DFT results

1. m-ZrO2, substitutional Sr impurity at the Zr site, charge -1, spin 1/2, about C1 symmetry, nucleus: Zr with 7 O at 1.98 to 2.34 Å, 2.11 Å from the atom with the most spin: r2SCAN on HSE06 geometries (remark: this charge is never the stable one; the isotropic part is numerically unsure by about 3 MHz; the isotropic part lacks core polarization; in a test radical the isotropic part was over 25% off the all-electron value) isotropic ⁹¹Zr hyperfine coupling a 11.4 MHz
2. HfZrO4 (hafnium zirconium oxide) (Pc, No. 7), complex of a substitutional C impurity at the O site and a substitutional Sr impurity at the Hf site, polar orthorhombic phase, Hf and Zr in alternate (001) planes, charge +1, spin 1/2, on the O site with 2 Hf and 2 Zr at a mean 2.19 Å, about C1 symmetry, nucleus: Zr with 7 O at 2.01 to 2.31 Å, 3.26 Å from the atom with the most spin: HSE06 (remark: this charge is never the stable one; the isotropic part is numerically unsure by about 3 MHz; the isotropic part lacks core polarization) isotropic ⁹¹Zr hyperfine coupling a -19.4 MHz
3. ZrSiO4 (I41/amd, No. 141), complex of a substitutional La impurity at the Zr site and a substitutional La impurity at the Zr site, charge +2, spin 2, about C2 symmetry, nucleus: Zr with 8 O at 2.05 to 2.30 Å, 2.11 Å from the atom with the most spin, mean of 2 alike: PBEsol on HSE06 geometries (remark: the defect's images may have set the spin's place; the isotropic part is numerically unsure by about 3 MHz; the isotropic part lacks core polarization) isotropic ⁹¹Zr hyperfine coupling a 2.46 MHz
4. wurtzite AlN, complex of a substitutional Zr impurity at the Al site and a H interstitial defect, charge -1, spin 1/2, about Cs symmetry, nucleus: Zr with 1 H at 1.85 Å and 5 N at 2.09 to 2.81 Å, part of the defect and with the most spin: HSE06 (remark: hardly checked against measurements for such a metal; much of the isotropic part may be the PAW potential's error; the isotropic part is numerically unsure by about 3 MHz; the orbital term is left out, and may be large; the isotropic part lacks core polarization) isotropic ⁹¹Zr hyperfine coupling a 68.6 MHz
5. monoclinic HfO2 (P21/c, No. 14), complex of a substitutional C impurity at the O site and a substitutional Zr impurity at the Hf site, charge +1, spin 1/2, on the O site with 3 Hf at a mean 2.08 Å, about C1 symmetry, nucleus: Zr with 6 O at 2.08 to 2.22 Å and 1 C at 2.14 Å, part of the defect, 2.14 Å from the atom with the most spin: r2SCAN on HSE06 geometries (remark: the isotropic part is numerically unsure by about 3 MHz; the isotropic part lacks core polarization; in a test radical the isotropic part was over 25% off the all-electron value) isotropic ⁹¹Zr hyperfine coupling a -2.26 MHz
6. hexagonal La2O3 (P-3m1, No. 164), complex of a substitutional Si impurity at the La site and a substitutional Zr impurity at the La site, charge +1, spin 1/2, about Cs symmetry, nucleus: Zr with 5 O at 2.04 to 2.45 Å and 1 Si at 3.09 Å, part of the defect and with the most spin: r2SCAN on HSE06 geometries (remark: hardly checked against measurements for such a metal; this charge is never the stable one; much of the isotropic part may be the PAW potential's error; the isotropic part is numerically unsure by about 3 MHz; the orbital term is left out, and may be large; the isotropic part lacks core polarization; in a test radical the isotropic part was over 25% off the all-electron value) isotropic ⁹¹Zr hyperfine coupling a -211 MHz
7. zinc-blende GaP (F-43m), Zr on Ga's site, charge -1, spin 1, about Td symmetry, nucleus: Zr with 4 P at 2.51 to 2.52 Å, part of the defect and with the most spin: DD-PBE0 on HSE06 geometries (remark: hardly checked against measurements for such a metal; a mean over unlike nuclei or directions; much of the isotropic part may be the PAW potential's error; the isotropic part is numerically unsure by about 3 MHz; the orbital term is left out, and may be large; the isotropic part lacks core polarization) isotropic ⁹¹Zr hyperfine coupling a 46.4 MHz
8. α-quartz SiO2, complex of a substitutional Al impurity at the Si site and a substitutional Zr impurity at the Si site, charge 0, spin 1/2, about C1 symmetry, nucleus: Zr with 4 O at 1.90 to 2.03 Å, part of the defect, 2.03 Å from the atom with the most spin: DD-PBE0 on HSE06 geometries (remark: HSE06, which gave the structure, may spread the hole too far; the isotropic part is numerically unsure by about 3 MHz; the isotropic part lacks core polarization) isotropic ⁹¹Zr hyperfine coupling a 15.1 MHz